Computed values

With PBEsol on HSE06 geometries, we obtain for Pd on In's site in bixbyite In2O3 (space group Ia-3) (charge 0, spin 1/2, on the In site with 6 O at a mean 2.18 Å, about Ci symmetry, nucleus: In with 6 O at 2.14 to 2.24 Å, 3.35 Å from the atom with the most spin, mean of 2 alike, the higher in axial coupling's size of 2 such) (remark: the sign means little, as η is near 1) an indium-115 quadrupole coupling constant eQV_zz/h of -73.8 MHz.